Calculations on monoclinic Ca3Pt7Si4 [C2/m] (compare: mixture) with PBEsol yield a volume in PBEsol of 16.60 Å³ per atom and a formation energy in PBEsol of -0.965 eV per atom. Calculations on monoclinic VReO4 [C2/m] with r2SCAN yield a bulk modulus of 260 GPa. Calculations on tetragonal NbWNi6 [P4/mmm] with r2SCAN yield a root-mean-square Fermi velocity of 4.02 10⁵ m/s, a plasma frequency along a of 4.66 eV, a plasma frequency along b of 4.66 eV and a plasma frequency along c of 2.77 eV. Calculations on tetragonal La3S4 [I4/mmm] with r2SCAN yield a phonon-limited resistivity at 300 K along the best direction in r2SCAN, with any correction for spin-orbit coupling of 31.83 μΩ cm. With PBEsol with the coupling to phonons, we obtain for tetragonal CaPd4P2 [P42/mnm] a Sommerfeld coefficient γ of 12.18 mJ/(mol K²). With r2SCAN, we obtain for monoclinic rubidium rhodizonate [C2/m] an electronic permittivity by r2SCAN of 3.73. Calculations on monoclinic Ga7BN8 [Cm] with HSE06 yield an assured density-of-states mass of the holes in HSE06 of 2.18 mₑ. Calculations on the (001) surface plane of tetragonal Ag2MnGeTe4 [I-42m] with r2SCAN (remark: may be polar) yield a surface energy of 0.51 J/m2.